Crystal & Functional & Remark & Result \\
\hline
Fm-3m Rh(110) on R-3m B6P(01-12) & r2SCAN+rVV10 with HSE06 band edges & this method failed a lab check: a barrier's change between two metals on one substrate & φ$_{Bn}$ 1.52 eV; φ$_{Bp}$ 1.69 eV \\
Ag (111) deposited on LaAlO$_3$ (10$\bar{1}$4) & r2SCAN+rVV10 with HSE06 band edges & - & φ$_{Bn}$ 1.59 eV \\
LaMg$_2$ (111) contact to MgV$_2$O$_6$ (201) & r2SCAN+rVV10 with HSE06 band edges & this method failed a lab check: a barrier's change between two metals on one substrate & φ$_{Bn}$ 0.411 eV; φ$_{Bp}$ 3.57 eV \\
V$_2$AlC (0001) contact to LaTaO$_4$ (100), lattice match 2 & r2SCAN+rVV10 with HSE06 band edges & this method failed a lab check: a barrier's change between two metals on one substrate & φ$_{Bn}$ 0.121 eV; φ$_{Bp}$ 4.88 eV \\
Mg (0001) contact to KYS$_2$ (10$\bar{1}$4), lattice match 3 & r2SCAN+rVV10 with HSE06 band edges & this method failed a lab check: a barrier's change between two metals on one substrate & φ$_{Bn}$ 0.585 eV; φ$_{Bp}$ 2.67 eV \\
Pt (001) deposited on SnO$_2$ (110) & r2SCAN+rVV10 with HSE06 band edges & - & φ$_{Bn}$ 0.231 eV \\
MoSi$_2$/AlP (110) contact & r2SCAN with HSE06 band edges & this method failed a lab check: a barrier's change between two contacts on one III–V crystal; this method failed a lab check: a barrier's change between two nitrides or other such compounds on Si or Ge & φ$_{Bn}$ 0.744 eV; φ$_{Bp}$ 1.51 eV \\
hexagonal C (0001) contact to Zn$_2$PN$_3$ (100) & r2SCAN+rVV10 with HSE06 band edges & this method failed a lab check: a barrier's change between two metals on one substrate & φ$_{Bn}$ 2.74 eV; φ$_{Bp}$ 1.48 eV \\